First-principles data

- Si atom adsorbed on Si/W-terminated WSi2(103) (C11b phase), ideal cut: RPBE + transition-state theory with r2SCAN vibrations (remark: the same calculation in r2SCAN missed its lab check on pure metals' adatoms; this ideal face wouldn't be stable in equilibrium) log10 of the defect diffusion coefficient along [010] in cm²/s at 300 °C -6.6
- Al3Ir in P63/mmc, Al on Ir's site paired with one Ir vacancy: r2SCAN + transition-state theory with r2SCAN vibrations (remark: this method missed its lab check on diffusion in compounds; its lowest form is Al vacancy plus 2 × Al on Ir's site; a lower path may exist; may depend on the cell's size; may not be converged with the cell's size; the crystal distorts easily, so it may depend on the cell; an unusually large prefactor, for which the harmonic approximation is untested) log10 of the defect diffusivity in the basal plane in cm²/s at 300 °C -34.9
- the Pt vacancy on Si-terminated I4/mmm Pt2Si(110), ideal cut, lowest-energy termination: r2SCAN + transition-state theory with r2SCAN vibrations (remark: this method missed its lab check on pure metals' adatoms) log10 of the defect diffusion coefficient along [-110] in cm²/s at 300 °C -10.5, log10 of the surface mass-transport diffusivity δD (cm³/s) at 100 °C along [-110], stoichiometric crystal -29.1, log10 of the surface mass-transport diffusivity δD (cm³/s) at 300 °C along [-110], stoichiometric crystal -22.5, log10 of the surface mass-transport diffusivity δD (cm³/s) at 400 °C along [-110], stoichiometric crystal -20.7
- Si monovacancy on the mixed Mo–Si termination of C11b MoSi2(110), ideal cut: PBEsol + transition-state theory with r2SCAN vibrations (remark: the same calculation in r2SCAN missed its lab check on pure metals' adatoms; this ideal face wouldn't be stable in equilibrium) log10 of the single-defect diffusivity transverse to [-110] in cm² s⁻¹ at 300 °C -8.2
- the Si vacancy on Pd-terminated Fe2P-type Pd2Si(11-20), ideal cut, lowest-energy termination: RPBE + transition-state theory with r2SCAN vibrations (remark: the same calculation in r2SCAN missed its lab check on pure metals' adatoms; its lowest form is Pd vacancy plus Pd on Si's site; the vibrations may not be converged with the k-points; a lower path may exist; this ideal face wouldn't be stable in equilibrium; the crystal distorts easily, so it may depend on the cell; may be far off, as the crystal is nearly unstable) log10 of the single-defect diffusivity transverse to [001] in cm² s⁻¹ at 300 °C -9.5, log10 of the surface diffusion coefficient for mass transport times layer thickness, δD_s in cm³/s, at 100 °C across [001] for the stoichiometric crystal -36.5, log10 of the surface diffusion coefficient for mass transport times layer thickness, δD_s in cm³/s, at 300 °C across [001] for the stoichiometric crystal -28.0, log10 of the surface diffusion coefficient for mass transport times layer thickness, δD_s in cm³/s, at 400 °C across [001] for the stoichiometric crystal -25.6